Calculated properties

PtZn3 [I4/mmm] | r2SCAN | bulk modulus 151 GPa
Zr2SnN4 [Fd-3m, cubic] | r2SCAN+rVV10 | bulk modulus 206 GPa